Calculations on an O atom (bonded to 2 In, 1 Ga and 1 Zn; 2.59 Å from the defect) at an O vacancy holding one H (charge +1; as H on metal; the missing O was bonded to 2 In and 2 Zn; nearest metals Zn at 1.8 Å, Zn at 1.8 Å, In at 2.6 Å, In at 2.7 Å and Ga at 2.8 Å) in amorphous InGaZnO4 generated with a cooling rate of 270 K/ps with DFT (r2SCAN) (remark: such values missed their lab check; a learned potential made the glass) yield a ¹⁷O C_Q of 3.02 MHz and an electric-field-gradient (EFG) asymmetry η of 0.06.